DFT results

Within DFT-r2SCAN, orthorhombic Pd$_3$SrO$_6$ (space group Cmmm, no. 65) (remark: without scattering by electrons) is found to have a lattice thermal conductivity along the a axis at 300 K from the Boltzmann transport equation with r2SCAN of 35.57 W m⁻¹ K⁻¹, a component of the lattice thermal conductivity tensor along b at 300 K (DFT-r2SCAN, BTE) of 33.54 W m⁻¹ K⁻¹, a phonon thermal conductivity along the c axis at 300 K from r2SCAN Boltzmann transport calculations of 36.87 W m⁻¹ K⁻¹, a direction-averaged phonon thermal conductivity of the isotopically pure crystal at 300 K from the Boltzmann transport equation with r2SCAN of 36.68 W m⁻¹ K⁻¹ and a r2SCAN-BTE phonon thermal conductivity at 300 K, maximised over all directions of 36.87 W m⁻¹ K⁻¹.
Within r²SCAN+rVV10, trigonal tin ditelluride (space group P-3m1, no. 164) (remark: without scattering by electrons; metallic, and in good metals electrons carry most of the heat; the lattice part leaves out scattering by electrons, so may be too high) is found to have a lattice thermal conductivity along the a axis at 300 K from the Boltzmann transport equation with r2SCAN of 3.36 W m⁻¹ K⁻¹, a component of the lattice thermal conductivity tensor along b at 300 K (DFT-r2SCAN, BTE) of 3.36 W m⁻¹ K⁻¹, a phonon thermal conductivity along the c axis at 300 K from r2SCAN Boltzmann transport calculations of 0.72 W m⁻¹ K⁻¹, a direction-averaged phonon thermal conductivity of the isotopically pure crystal at 300 K from the Boltzmann transport equation with r2SCAN of 2.50 W m⁻¹ K⁻¹ and a r2SCAN-BTE phonon thermal conductivity at 300 K, maximised over all directions of 3.36 W m⁻¹ K⁻¹.
Within r²SCAN+rVV10, chalcopyrite silver aluminum diselenide is found to have a lattice thermal conductivity along the a axis at 300 K from the Boltzmann transport equation with r2SCAN of 0.76 W m⁻¹ K⁻¹, a component of the lattice thermal conductivity tensor along b at 300 K (DFT-r2SCAN, BTE) of 0.76 W m⁻¹ K⁻¹, a phonon thermal conductivity along the c axis at 300 K from r2SCAN Boltzmann transport calculations of 0.62 W m⁻¹ K⁻¹, a phonon mean-free-path at a normalised accumulated thermal conductivity of 0.5 at 300 K (Peierls–Boltzmann equation, r²SCAN) of 4.3 nm, a direction-averaged phonon thermal conductivity of the isotopically pure crystal at 300 K from the Boltzmann transport equation with r2SCAN of 0.72 W m⁻¹ K⁻¹ and a 4-phonon to total scattering rate ratio for heat-carrying modes (phonon BTE, r2SCAN, 300 K) of 36.9 %.
Within r²SCAN+rVV10, InSbS3 (space group P21/m) is found to have a lattice thermal conductivity along the a axis at 300 K from the Boltzmann transport equation with r2SCAN of 1.01 W m⁻¹ K⁻¹, a component of the lattice thermal conductivity tensor along b at 300 K (DFT-r2SCAN, BTE) of 1.67 W m⁻¹ K⁻¹, a phonon thermal conductivity along the c axis at 300 K from r2SCAN Boltzmann transport calculations of 1.22 W m⁻¹ K⁻¹, a phonon mean-free-path at a normalised accumulated thermal conductivity of 0.5 at 300 K (Peierls–Boltzmann equation, r²SCAN) of 15.4 nm, a direction-averaged phonon thermal conductivity of the isotopically pure crystal at 300 K from the Boltzmann transport equation with r2SCAN of 1.29 W m⁻¹ K⁻¹ and a 4-phonon to total scattering rate ratio for heat-carrying modes (phonon BTE, r2SCAN, 300 K) of 12.0 %.
Within DFT-r2SCAN, orthorhombic ZnDyCsTe$_3$ (space group Cmcm, no. 63) is found to have a lattice thermal conductivity along the a axis at 300 K from the Boltzmann transport equation with r2SCAN of 1.46 W m⁻¹ K⁻¹, a component of the lattice thermal conductivity tensor along b at 300 K (DFT-r2SCAN, BTE) of 0.34 W m⁻¹ K⁻¹, a phonon thermal conductivity along the c axis at 300 K from r2SCAN Boltzmann transport calculations of 0.82 W m⁻¹ K⁻¹, a phonon mean-free-path at a normalised accumulated thermal conductivity of 0.5 at 300 K (Peierls–Boltzmann equation, r²SCAN) of 11.5 nm, a direction-averaged phonon thermal conductivity of the isotopically pure crystal at 300 K from the Boltzmann transport equation with r2SCAN of 0.88 W m⁻¹ K⁻¹ and a 4-phonon to total scattering rate ratio for heat-carrying modes (phonon BTE, r2SCAN, 300 K) of 15.0 %.
Within DFT-r2SCAN, rhombohedral Na$_2$Sb$_4$O$_{11}$ (space group R-3c, no. 167) is found to have a lattice thermal conductivity along the a axis at 300 K from the Boltzmann transport equation with r2SCAN of 3.39 W m⁻¹ K⁻¹, a component of the lattice thermal conductivity tensor along b at 300 K (DFT-r2SCAN, BTE) of 3.39 W m⁻¹ K⁻¹, a phonon thermal conductivity along the c axis at 300 K from r2SCAN Boltzmann transport calculations of 5.00 W m⁻¹ K⁻¹, a phonon mean-free-path at a normalised accumulated thermal conductivity of 0.5 at 300 K (Peierls–Boltzmann equation, r²SCAN) of 32.9 nm, a direction-averaged phonon thermal conductivity of the isotopically pure crystal at 300 K from the Boltzmann transport equation with r2SCAN of 3.94 W m⁻¹ K⁻¹ and a 4-phonon to total scattering rate ratio for heat-carrying modes (phonon BTE, r2SCAN, 300 K) of 11.4 %.
Within DFT-r2SCAN, trigonal SnGe$_3$O$_8$ (space group P3$_2$21, no. 154) is found to have a lattice thermal conductivity along the a axis at 300 K from the Boltzmann transport equation with r2SCAN of 1.88 W m⁻¹ K⁻¹, a component of the lattice thermal conductivity tensor along b at 300 K (DFT-r2SCAN, BTE) of 1.88 W m⁻¹ K⁻¹, a phonon thermal conductivity along the c axis at 300 K from r2SCAN Boltzmann transport calculations of 4.16 W m⁻¹ K⁻¹, a phonon mean-free-path at a normalised accumulated thermal conductivity of 0.5 at 300 K (Peierls–Boltzmann equation, r²SCAN) of 33.4 nm, a direction-averaged phonon thermal conductivity of the isotopically pure crystal at 300 K from the Boltzmann transport equation with r2SCAN of 2.68 W m⁻¹ K⁻¹ and a 4-phonon to total scattering rate ratio for heat-carrying modes (phonon BTE, r2SCAN, 300 K) of 21.0 %.
Within DFT-r2SCAN, cubic Ti$_3$SiO$_8$ (space group P-43m, no. 215) is found to have a lattice thermal conductivity along the a axis at 300 K from the Boltzmann transport equation with r2SCAN of 3.69 W m⁻¹ K⁻¹, a component of the lattice thermal conductivity tensor along b at 300 K (DFT-r2SCAN, BTE) of 3.69 W m⁻¹ K⁻¹, a phonon thermal conductivity along the c axis at 300 K from r2SCAN Boltzmann transport calculations of 3.69 W m⁻¹ K⁻¹, a phonon mean-free-path at a normalised accumulated thermal conductivity of 0.5 at 300 K (Peierls–Boltzmann equation, r²SCAN) of 2.8 nm, a direction-averaged phonon thermal conductivity of the isotopically pure crystal at 300 K from the Boltzmann transport equation with r2SCAN of 3.70 W m⁻¹ K⁻¹ and a 4-phonon to total scattering rate ratio for heat-carrying modes (phonon BTE, r2SCAN, 300 K) of 12.6 %.
Within r²SCAN+rVV10, TlYSe2 (space group R-3m) is found to have a lattice thermal conductivity along the a axis at 300 K from the Boltzmann transport equation with r2SCAN of 1.98 W m⁻¹ K⁻¹, a component of the lattice thermal conductivity tensor along b at 300 K (DFT-r2SCAN, BTE) of 1.98 W m⁻¹ K⁻¹, a phonon thermal conductivity along the c axis at 300 K from r2SCAN Boltzmann transport calculations of 1.40 W m⁻¹ K⁻¹, a phonon mean-free-path at a normalised accumulated thermal conductivity of 0.5 at 300 K (Peierls–Boltzmann equation, r²SCAN) of 9.9 nm, a direction-averaged phonon thermal conductivity of the isotopically pure crystal at 300 K from the Boltzmann transport equation with r2SCAN of 1.79 W m⁻¹ K⁻¹ and a 4-phonon to total scattering rate ratio for heat-carrying modes (phonon BTE, r2SCAN, 300 K) of 18.2 %.
Within DFT-r2SCAN, rhombohedral LaKSe$_2$ (space group R-3m, no. 166) is found to have a lattice thermal conductivity along the a axis at 300 K from the Boltzmann transport equation with r2SCAN of 5.17 W m⁻¹ K⁻¹, a component of the lattice thermal conductivity tensor along b at 300 K (DFT-r2SCAN, BTE) of 5.17 W m⁻¹ K⁻¹, a phonon thermal conductivity along the c axis at 300 K from r2SCAN Boltzmann transport calculations of 1.68 W m⁻¹ K⁻¹, a phonon mean-free-path at a normalised accumulated thermal conductivity of 0.5 at 300 K (Peierls–Boltzmann equation, r²SCAN) of 23.9 nm, a direction-averaged phonon thermal conductivity of the isotopically pure crystal at 300 K from the Boltzmann transport equation with r2SCAN of 4.09 W m⁻¹ K⁻¹ and a 4-phonon to total scattering rate ratio for heat-carrying modes (phonon BTE, r2SCAN, 300 K) of 13.8 %.
rhombohedral In$_4$CdSb$_4$S (space group R3m, no. 160) was studied in r²SCAN+rVV10 (remark: without scattering by electrons), where its lattice thermal conductivity along the a axis at 300 K from the Boltzmann transport equation with r2SCAN equals 5.48 W m⁻¹ K⁻¹, its component of the lattice thermal conductivity tensor along b at 300 K (DFT-r2SCAN, BTE) equals 5.48 W m⁻¹ K⁻¹, its phonon thermal conductivity along the c axis at 300 K from r2SCAN Boltzmann transport calculations equals 4.87 W m⁻¹ K⁻¹, its direction-averaged phonon thermal conductivity of the isotopically pure crystal at 300 K from the Boltzmann transport equation with r2SCAN equals 5.30 W m⁻¹ K⁻¹ and its r2SCAN-BTE phonon thermal conductivity at 300 K, maximised over all directions equals 5.48 W m⁻¹ K⁻¹.
Within DFT-r2SCAN, orthorhombic FeAs$_4$ (space group C222$_1$, no. 20) is found to have a lattice thermal conductivity along the a axis at 300 K from the Boltzmann transport equation with r2SCAN of 12.85 W m⁻¹ K⁻¹, a component of the lattice thermal conductivity tensor along b at 300 K (DFT-r2SCAN, BTE) of 10.05 W m⁻¹ K⁻¹, a phonon thermal conductivity along the c axis at 300 K from r2SCAN Boltzmann transport calculations of 10.37 W m⁻¹ K⁻¹, a phonon mean-free-path at a normalised accumulated thermal conductivity of 0.5 at 300 K (Peierls–Boltzmann equation, r²SCAN) of 60.9 nm, a direction-averaged phonon thermal conductivity of the isotopically pure crystal at 300 K from the Boltzmann transport equation with r2SCAN of 11.10 W m⁻¹ K⁻¹ and a 4-phonon to total scattering rate ratio for heat-carrying modes (phonon BTE, r2SCAN, 300 K) of 3.3 %.
Within DFT-r2SCAN, trirutile cobalt tantalate (remark: without scattering by spins) is found to have a lattice thermal conductivity along the a axis at 300 K from the Boltzmann transport equation with r2SCAN of 6.44 W m⁻¹ K⁻¹, a component of the lattice thermal conductivity tensor along b at 300 K (DFT-r2SCAN, BTE) of 6.44 W m⁻¹ K⁻¹, a phonon thermal conductivity along the c axis at 300 K from r2SCAN Boltzmann transport calculations of 5.30 W m⁻¹ K⁻¹, a direction-averaged phonon thermal conductivity of the isotopically pure crystal at 300 K from the Boltzmann transport equation with r2SCAN of 6.07 W m⁻¹ K⁻¹ and a r2SCAN-BTE phonon thermal conductivity at 300 K, maximised over all directions of 6.44 W m⁻¹ K⁻¹.
Mg3Se2S (space group Cc) was studied in r²SCAN+rVV10, where its lattice thermal conductivity along the a axis at 300 K from the Boltzmann transport equation with r2SCAN equals 13.15 W m⁻¹ K⁻¹, its component of the lattice thermal conductivity tensor along b at 300 K (DFT-r2SCAN, BTE) equals 11.11 W m⁻¹ K⁻¹, its phonon thermal conductivity along the c axis at 300 K from r2SCAN Boltzmann transport calculations equals 12.95 W m⁻¹ K⁻¹, its phonon mean-free-path at a normalised accumulated thermal conductivity of 0.5 at 300 K (Peierls–Boltzmann equation, r²SCAN) equals 133.0 nm, its direction-averaged phonon thermal conductivity of the isotopically pure crystal at 300 K from the Boltzmann transport equation with r2SCAN equals 12.87 W m⁻¹ K⁻¹ and its 4-phonon to total scattering rate ratio for heat-carrying modes (phonon BTE, r2SCAN, 300 K) equals 10.2 %.
Within r²SCAN+rVV10, tetragonal SnMgTl$_2$Te$_4$ (space group I-42m, no. 121) is found to have a lattice thermal conductivity along the a axis at 300 K from the Boltzmann transport equation with r2SCAN of 0.28 W m⁻¹ K⁻¹, a component of the lattice thermal conductivity tensor along b at 300 K (DFT-r2SCAN, BTE) of 0.28 W m⁻¹ K⁻¹, a phonon thermal conductivity along the c axis at 300 K from r2SCAN Boltzmann transport calculations of 0.57 W m⁻¹ K⁻¹, a phonon mean-free-path at a normalised accumulated thermal conductivity of 0.5 at 300 K (Peierls–Boltzmann equation, r²SCAN) of 3.9 nm, a direction-averaged phonon thermal conductivity of the isotopically pure crystal at 300 K from the Boltzmann transport equation with r2SCAN of 0.38 W m⁻¹ K⁻¹ and a 4-phonon to total scattering rate ratio for heat-carrying modes (phonon BTE, r2SCAN, 300 K) of 28.6 %.
Within r²SCAN+rVV10, tetragonal AlInCdTe$_4$ (space group I-4, no. 82) is found to have a lattice thermal conductivity along the a axis at 300 K from the Boltzmann transport equation with r2SCAN of 2.98 W m⁻¹ K⁻¹, a component of the lattice thermal conductivity tensor along b at 300 K (DFT-r2SCAN, BTE) of 2.98 W m⁻¹ K⁻¹, a phonon thermal conductivity along the c axis at 300 K from r2SCAN Boltzmann transport calculations of 2.84 W m⁻¹ K⁻¹, a phonon mean-free-path at a normalised accumulated thermal conductivity of 0.5 at 300 K (Peierls–Boltzmann equation, r²SCAN) of 68.5 nm, a direction-averaged phonon thermal conductivity of the isotopically pure crystal at 300 K from the Boltzmann transport equation with r2SCAN of 2.97 W m⁻¹ K⁻¹ and a 4-phonon to total scattering rate ratio for heat-carrying modes (phonon BTE, r2SCAN, 300 K) of 10.5 %.
CuGaTeS (space group Cc) was studied in DFT-r2SCAN, where its lattice thermal conductivity along the a axis at 300 K from the Boltzmann transport equation with r2SCAN equals 8.15 W m⁻¹ K⁻¹, its component of the lattice thermal conductivity tensor along b at 300 K (DFT-r2SCAN, BTE) equals 7.03 W m⁻¹ K⁻¹, its phonon thermal conductivity along the c axis at 300 K from r2SCAN Boltzmann transport calculations equals 8.81 W m⁻¹ K⁻¹, its phonon mean-free-path at a normalised accumulated thermal conductivity of 0.5 at 300 K (Peierls–Boltzmann equation, r²SCAN) equals 155.7 nm, its direction-averaged phonon thermal conductivity of the isotopically pure crystal at 300 K from the Boltzmann transport equation with r2SCAN equals 8.23 W m⁻¹ K⁻¹ and its 4-phonon to total scattering rate ratio for heat-carrying modes (phonon BTE, r2SCAN, 300 K) equals 11.8 %.
Within r²SCAN+rVV10, triclinic Ga$_2$Si$_4$O$_{11}$ (space group P1, no. 1) is found to have a lattice thermal conductivity along the a axis at 300 K from the Boltzmann transport equation with r2SCAN of 8.78 W m⁻¹ K⁻¹, a component of the lattice thermal conductivity tensor along b at 300 K (DFT-r2SCAN, BTE) of 8.49 W m⁻¹ K⁻¹, a phonon thermal conductivity along the c axis at 300 K from r2SCAN Boltzmann transport calculations of 1.55 W m⁻¹ K⁻¹, a phonon mean-free-path at a normalised accumulated thermal conductivity of 0.5 at 300 K (Peierls–Boltzmann equation, r²SCAN) of 14.2 nm, a direction-averaged phonon thermal conductivity of the isotopically pure crystal at 300 K from the Boltzmann transport equation with r2SCAN of 6.53 W m⁻¹ K⁻¹ and a 4-phonon to total scattering rate ratio for heat-carrying modes (phonon BTE, r2SCAN, 300 K) of 18.0 %.
Within DFT-r2SCAN, cubic Y$_2$CaO$_4$ (space group Fd-3m, no. 227) is found to have a lattice thermal conductivity along the a axis at 300 K from the Boltzmann transport equation with r2SCAN of 16.72 W m⁻¹ K⁻¹, a component of the lattice thermal conductivity tensor along b at 300 K (DFT-r2SCAN, BTE) of 16.72 W m⁻¹ K⁻¹, a phonon thermal conductivity along the c axis at 300 K from r2SCAN Boltzmann transport calculations of 16.72 W m⁻¹ K⁻¹, a phonon mean-free-path at a normalised accumulated thermal conductivity of 0.5 at 300 K (Peierls–Boltzmann equation, r²SCAN) of 129.4 nm, a direction-averaged phonon thermal conductivity of the isotopically pure crystal at 300 K from the Boltzmann transport equation with r2SCAN of 16.76 W m⁻¹ K⁻¹ and a 4-phonon to total scattering rate ratio for heat-carrying modes (phonon BTE, r2SCAN, 300 K) of 3.6 %.
Within DFT-r2SCAN, TaRhSn (space group F-43m) is found to have a lattice thermal conductivity along the a axis at 300 K from the Boltzmann transport equation with r2SCAN of 19.14 W m⁻¹ K⁻¹, a component of the lattice thermal conductivity tensor along b at 300 K (DFT-r2SCAN, BTE) of 19.14 W m⁻¹ K⁻¹, a phonon thermal conductivity along the c axis at 300 K from r2SCAN Boltzmann transport calculations of 19.14 W m⁻¹ K⁻¹, a phonon mean-free-path at a normalised accumulated thermal conductivity of 0.5 at 300 K (Peierls–Boltzmann equation, r²SCAN) of 59.0 nm, a direction-averaged phonon thermal conductivity of the isotopically pure crystal at 300 K from the Boltzmann transport equation with r2SCAN of 19.50 W m⁻¹ K⁻¹ and a 4-phonon to total scattering rate ratio for heat-carrying modes (phonon BTE, r2SCAN, 300 K) of 3.1 %.
Within DFT-r2SCAN, AgIn5Se8 (space group P-42m) is found to have a lattice thermal conductivity along the a axis at 300 K from the Boltzmann transport equation with r2SCAN of 2.55 W m⁻¹ K⁻¹, a component of the lattice thermal conductivity tensor along b at 300 K (DFT-r2SCAN, BTE) of 2.55 W m⁻¹ K⁻¹, a phonon thermal conductivity along the c axis at 300 K from r2SCAN Boltzmann transport calculations of 1.03 W m⁻¹ K⁻¹, a phonon mean-free-path at a normalised accumulated thermal conductivity of 0.5 at 300 K (Peierls–Boltzmann equation, r²SCAN) of 33.7 nm, a direction-averaged phonon thermal conductivity of the isotopically pure crystal at 300 K from the Boltzmann transport equation with r2SCAN of 2.06 W m⁻¹ K⁻¹ and a 4-phonon to total scattering rate ratio for heat-carrying modes (phonon BTE, r2SCAN, 300 K) of 20.6 %.
Within DFT-r2SCAN, tetragonal USc$_2$O$_6$ (space group P4$_2$/mnm, no. 136) is found to have a lattice thermal conductivity along the a axis at 300 K from the Boltzmann transport equation with r2SCAN of 9.02 W m⁻¹ K⁻¹, a component of the lattice thermal conductivity tensor along b at 300 K (DFT-r2SCAN, BTE) of 9.02 W m⁻¹ K⁻¹, a phonon thermal conductivity along the c axis at 300 K from r2SCAN Boltzmann transport calculations of 8.50 W m⁻¹ K⁻¹, a phonon mean-free-path at a normalised accumulated thermal conductivity of 0.5 at 300 K (Peierls–Boltzmann equation, r²SCAN) of 33.6 nm, a direction-averaged phonon thermal conductivity of the isotopically pure crystal at 300 K from the Boltzmann transport equation with r2SCAN of 8.87 W m⁻¹ K⁻¹ and a 4-phonon to total scattering rate ratio for heat-carrying modes (phonon BTE, r2SCAN, 300 K) of 4.2 %.
tetragonal Ga$_2$AgAsSe$_2$ (space group I-4m2, no. 119) was studied in DFT-r2SCAN, where its lattice thermal conductivity along the a axis at 300 K from the Boltzmann transport equation with r2SCAN equals 2.44 W m⁻¹ K⁻¹, its component of the lattice thermal conductivity tensor along b at 300 K (DFT-r2SCAN, BTE) equals 2.44 W m⁻¹ K⁻¹, its phonon thermal conductivity along the c axis at 300 K from r2SCAN Boltzmann transport calculations equals 0.87 W m⁻¹ K⁻¹, its phonon mean-free-path at a normalised accumulated thermal conductivity of 0.5 at 300 K (Peierls–Boltzmann equation, r²SCAN) equals 12.6 nm, its direction-averaged phonon thermal conductivity of the isotopically pure crystal at 300 K from the Boltzmann transport equation with r2SCAN equals 1.94 W m⁻¹ K⁻¹ and its 4-phonon to total scattering rate ratio for heat-carrying modes (phonon BTE, r2SCAN, 300 K) equals 25.3 %.
Within DFT-r2SCAN, orthorhombic LuAP (space group Pnma, no. 62) is found to have a lattice thermal conductivity along the a axis at 300 K from the Boltzmann transport equation with r2SCAN of 10.35 W m⁻¹ K⁻¹, a component of the lattice thermal conductivity tensor along b at 300 K (DFT-r2SCAN, BTE) of 11.58 W m⁻¹ K⁻¹, a phonon thermal conductivity along the c axis at 300 K from r2SCAN Boltzmann transport calculations of 11.50 W m⁻¹ K⁻¹, a phonon mean-free-path at a normalised accumulated thermal conductivity of 0.5 at 300 K (Peierls–Boltzmann equation, r²SCAN) of 87.9 nm, a direction-averaged phonon thermal conductivity of the isotopically pure crystal at 300 K from the Boltzmann transport equation with r2SCAN of 11.18 W m⁻¹ K⁻¹ and a 4-phonon to total scattering rate ratio for heat-carrying modes (phonon BTE, r2SCAN, 300 K) of 5.6 %. As measured, it has a thermal conductivity of 11 W/(m K) (perovskite, single crystal, undoped, approximate literature average).
Sr2CaAlO4F (space group Fmmm) was studied in DFT-r2SCAN, where its lattice thermal conductivity along the a axis at 300 K from the Boltzmann transport equation with r2SCAN equals 2.31 W m⁻¹ K⁻¹, its component of the lattice thermal conductivity tensor along b at 300 K (DFT-r2SCAN, BTE) equals 2.42 W m⁻¹ K⁻¹, its phonon thermal conductivity along the c axis at 300 K from r2SCAN Boltzmann transport calculations equals 2.38 W m⁻¹ K⁻¹, its phonon mean-free-path at a normalised accumulated thermal conductivity of 0.5 at 300 K (Peierls–Boltzmann equation, r²SCAN) equals 8.6 nm, its direction-averaged phonon thermal conductivity of the isotopically pure crystal at 300 K from the Boltzmann transport equation with r2SCAN equals 2.37 W m⁻¹ K⁻¹ and its 4-phonon to total scattering rate ratio for heat-carrying modes (phonon BTE, r2SCAN, 300 K) equals 17.1 %.
tetragonal AlGaCu$_2$Se$_4$ (space group I-4, no. 82) was studied in DFT-r2SCAN, where its lattice thermal conductivity along the a axis at 300 K from the Boltzmann transport equation with r2SCAN equals 6.80 W m⁻¹ K⁻¹, its component of the lattice thermal conductivity tensor along b at 300 K (DFT-r2SCAN, BTE) equals 6.80 W m⁻¹ K⁻¹, its phonon thermal conductivity along the c axis at 300 K from r2SCAN Boltzmann transport calculations equals 6.83 W m⁻¹ K⁻¹, its phonon mean-free-path at a normalised accumulated thermal conductivity of 0.5 at 300 K (Peierls–Boltzmann equation, r²SCAN) equals 242.8 nm, its direction-averaged phonon thermal conductivity of the isotopically pure crystal at 300 K from the Boltzmann transport equation with r2SCAN equals 6.86 W m⁻¹ K⁻¹ and its 4-phonon to total scattering rate ratio for heat-carrying modes (phonon BTE, r2SCAN, 300 K) equals 14.0 %.
Within DFT-r2SCAN, trigonal InZnLiF$_6$ (space group P321, no. 150) is found to have a lattice thermal conductivity along the a axis at 300 K from the Boltzmann transport equation with r2SCAN of 1.70 W m⁻¹ K⁻¹, a component of the lattice thermal conductivity tensor along b at 300 K (DFT-r2SCAN, BTE) of 1.70 W m⁻¹ K⁻¹, a phonon thermal conductivity along the c axis at 300 K from r2SCAN Boltzmann transport calculations of 1.93 W m⁻¹ K⁻¹, a phonon mean-free-path at a normalised accumulated thermal conductivity of 0.5 at 300 K (Peierls–Boltzmann equation, r²SCAN) of 14.1 nm, a direction-averaged phonon thermal conductivity of the isotopically pure crystal at 300 K from the Boltzmann transport equation with r2SCAN of 1.78 W m⁻¹ K⁻¹ and a 4-phonon to total scattering rate ratio for heat-carrying modes (phonon BTE, r2SCAN, 300 K) of 11.0 %.
cubic K$_3$SbSe$_3$ (space group P2$_1$3, no. 198) was studied in r²SCAN+rVV10, where its lattice thermal conductivity along the a axis at 300 K from the Boltzmann transport equation with r2SCAN equals 0.42 W m⁻¹ K⁻¹, its component of the lattice thermal conductivity tensor along b at 300 K (DFT-r2SCAN, BTE) equals 0.42 W m⁻¹ K⁻¹, its phonon thermal conductivity along the c axis at 300 K from r2SCAN Boltzmann transport calculations equals 0.42 W m⁻¹ K⁻¹, its phonon mean-free-path at a normalised accumulated thermal conductivity of 0.5 at 300 K (Peierls–Boltzmann equation, r²SCAN) equals 13.1 nm, its direction-averaged phonon thermal conductivity of the isotopically pure crystal at 300 K from the Boltzmann transport equation with r2SCAN equals 0.42 W m⁻¹ K⁻¹ and its 4-phonon to total scattering rate ratio for heat-carrying modes (phonon BTE, r2SCAN, 300 K) equals 9.6 %.
forsterite (Mg2SiO4) (space group Pnma) was studied in DFT-r2SCAN, where its lattice thermal conductivity along the a axis at 300 K from the Boltzmann transport equation with r2SCAN equals 6.54 W m⁻¹ K⁻¹, its component of the lattice thermal conductivity tensor along b at 300 K (DFT-r2SCAN, BTE) equals 12.09 W m⁻¹ K⁻¹, its phonon thermal conductivity along the c axis at 300 K from r2SCAN Boltzmann transport calculations equals 13.97 W m⁻¹ K⁻¹, its phonon mean-free-path at a normalised accumulated thermal conductivity of 0.5 at 300 K (Peierls–Boltzmann equation, r²SCAN) equals 30.0 nm, its direction-averaged phonon thermal conductivity of the isotopically pure crystal at 300 K from the Boltzmann transport equation with r2SCAN equals 11.07 W m⁻¹ K⁻¹ and its 4-phonon to total scattering rate ratio for heat-carrying modes (phonon BTE, r2SCAN, 300 K) equals 4.1 %. Measurements on it find a thermal conductivity of 5.12 W/(m K) (forsterite) and a thermal conductivity of 3 W/(m K) (forsterite, ceramic, approximate typical value).
monoclinic Zr$_4$Sr$_3$BaSe$_{12}$ (space group Pm, no. 6) was studied in DFT-r2SCAN, where its lattice thermal conductivity along the a axis at 300 K from the Boltzmann transport equation with r2SCAN equals 0.95 W m⁻¹ K⁻¹, its component of the lattice thermal conductivity tensor along b at 300 K (DFT-r2SCAN, BTE) equals 2.42 W m⁻¹ K⁻¹, its phonon thermal conductivity along the c axis at 300 K from r2SCAN Boltzmann transport calculations equals 0.88 W m⁻¹ K⁻¹, its phonon mean-free-path at a normalised accumulated thermal conductivity of 0.5 at 300 K (Peierls–Boltzmann equation, r²SCAN) equals 12.3 nm, its direction-averaged phonon thermal conductivity of the isotopically pure crystal at 300 K from the Boltzmann transport equation with r2SCAN equals 1.43 W m⁻¹ K⁻¹ and its 4-phonon to total scattering rate ratio for heat-carrying modes (phonon BTE, r2SCAN, 300 K) equals 7.9 %.
Within DFT-r2SCAN, Cu2Al2Te3Se (space group C2) is found to have a lattice thermal conductivity along the a axis at 300 K from the Boltzmann transport equation with r2SCAN of 8.04 W m⁻¹ K⁻¹, a component of the lattice thermal conductivity tensor along b at 300 K (DFT-r2SCAN, BTE) of 7.07 W m⁻¹ K⁻¹, a phonon thermal conductivity along the c axis at 300 K from r2SCAN Boltzmann transport calculations of 7.88 W m⁻¹ K⁻¹, a phonon mean-free-path at a normalised accumulated thermal conductivity of 0.5 at 300 K (Peierls–Boltzmann equation, r²SCAN) of 155.9 nm, a direction-averaged phonon thermal conductivity of the isotopically pure crystal at 300 K from the Boltzmann transport equation with r2SCAN of 7.81 W m⁻¹ K⁻¹ and a 4-phonon to total scattering rate ratio for heat-carrying modes (phonon BTE, r2SCAN, 300 K) of 13.4 %.
NaInS2 (space group R-3m) was studied in r²SCAN+rVV10, where its lattice thermal conductivity along the a axis at 300 K from the Boltzmann transport equation with r2SCAN equals 3.79 W m⁻¹ K⁻¹, its component of the lattice thermal conductivity tensor along b at 300 K (DFT-r2SCAN, BTE) equals 3.79 W m⁻¹ K⁻¹, its phonon thermal conductivity along the c axis at 300 K from r2SCAN Boltzmann transport calculations equals 2.14 W m⁻¹ K⁻¹, its phonon mean-free-path at a normalised accumulated thermal conductivity of 0.5 at 300 K (Peierls–Boltzmann equation, r²SCAN) equals 12.2 nm, its direction-averaged phonon thermal conductivity of the isotopically pure crystal at 300 K from the Boltzmann transport equation with r2SCAN equals 3.25 W m⁻¹ K⁻¹ and its 4-phonon to total scattering rate ratio for heat-carrying modes (phonon BTE, r2SCAN, 300 K) equals 9.1 %.